Calculated properties

According to PBEsol ΔSCF on r2SCAN geometries, the scandium–tungsten complex (Sc_{Hf}–W_{Hf}) in ordered Hf0.5Zr0.5O2 (Pc, No. 7) (polar orthorhombic phase, Hf and Zr in alternate (001) planes, charge +1, atom: Sc with 7 O at 2.05 to 2.38 Å, part of the defect) (remark: such values missed their lab check, which had only other elements) has a Sc 2p BE shift referenced to the scandium-on-hafnium defect with charge -1 of 0.37 eV. At the HSE06 ΔSCF on r2SCAN geometries level, the scandium–copper complex (Sc_{Hf}–Cu_{i}) in m-hafnium oxide (charge 0, atom: Sc with 7 O at 2.06 to 2.40 Å and 1 Cu at 2.44 Å, part of the defect) (remark: such values missed their lab check, which had only other elements) shows a Sc 2p BE shift referenced to the scandium-on-hafnium defect with charge -1 of -0.03 eV.